First-principles data

| Formula | Symmetry | Case | Theory | Remark | Nearest-neighbour Br–Ti distance, charge state +1 [Å] | off-center displacement of Br (charge state +1) [Å] |
|---|---|---|---|---|---|---|
| tetragonal BaTiO3 | P4mm | Br on O's site, on the 1b site with 2 Ti neighbours at a mean 2.05 Å | r2SCAN | the perfect host is probably unstable at 0 K | 2.42 | 0.06 |